Simulation summary

With HSE06, we obtain for AuSnSb (F-43m) (remark: doubtful: it includes the strain energy of another functional's geometry) a formation energy of 0.00 eV/atom.
With GGA-PBEsol, we obtain for Sc4In3N7 (I4/mmm) (I4/mmm ordering, 19% unlike pairs) a formation energy of -1.11 eV/atom.
With GGA-PBEsol, we obtain for Zr3In2S6 (C2/m) a formation energy of -1.30 eV/atom.
With HSE06, we obtain for TaNi6As (P4/mmm) (remark: doubtful: it includes the strain energy of another functional's geometry) a formation energy of -0.22 eV/atom.
With r²SCAN, we obtain for GdCuOSe (P4/nmm) a formation energy of -2.15 eV/atom.
With r²SCAN, we obtain for LaAg2BiO2Se2 (P4mm) a formation energy of -1.46 eV/atom.
With GGA-PBEsol, we obtain for Sc3Ru4Zn (R-3m) a formation energy of -0.33 eV/atom.
Calculations on IrSnTe4 (C2) with GGA-PBEsol yield a formation energy of -0.22 eV/atom.
With HSE06, we obtain for Pt2NiIrAl6 (P3m1) a formation energy of -0.98 eV/atom.
With SG4, we obtain for PbZn5Se4Te2 (P3m1) a formation energy of -0.43 eV/atom.
Calculations on InSb-I with r²SCAN yield a formation energy of -0.24 eV/atom. As measured, it has a formation enthalpy of -7.44 kcal/mol, or -0.161 eV/atom (298 K).
With MACE-MPA-0 (machine-learned potential), we obtain for MoAg (R-3m) a formation energy of 0.54 eV/atom.
Calculations on Ba2As2O7 (C2/m) with r²SCAN yield a formation energy of -2.23 eV/atom.
With GGA-PBEsol, we obtain for Zn3Hg5Se4Te4 (Cm) (P1 order with 58% unlike pairs) a formation energy of -0.27 eV/atom.
With mBEEF, we obtain for Bi3SbSeTe5 (R3m) (remark: doubtful: it includes the strain energy of another functional's geometry) a formation energy of -0.19 eV/atom.
With PET-MAD-S 1.6 (machine-learned potential), we obtain for In2Te3 (P3m1) (remark: doubtful: it includes the strain energy of another functional's geometry) a formation energy of -0.21 eV/atom. When In2Te3 (ZnS type, F-43m) is measured, the formation enthalpy is -199 kJ/mol (298 K).
Calculations on Lu2SSe2 (C2) with SevenNet-l3i5 (machine-learned potential) yield a formation energy of -1.90 eV/atom.
Calculations on Ba2AgAuIn (Pmmm) with PET-MAD-S 1.6 (machine-learned potential) yield a formation energy of -0.57 eV/atom.
With LDA, we obtain for Pb4O2TeSe (Amm2) (remark: doubtful: it includes the strain energy of another functional's geometry) a formation energy of -0.67 eV/atom.
Calculations on chalcopyrite LiInSe2 with HSE06 yield a formation energy of -1.02 eV/atom.
With GGA-PBEsol, we obtain for LiBrI6 (R-3m) a formation energy of -0.55 eV/atom.
Calculations on La3RuPb (Pm-3m) with vdW-DF-cx yield a formation energy of -0.35 eV/atom.
With RPA@r2SCAN, we obtain for HfInTe2 (R-3m) a formation energy of -0.55 eV/atom.
With GGA-PBEsol, we obtain for BaLaFe2O6 (P4/mmm) a formation energy of -2.27 eV/atom.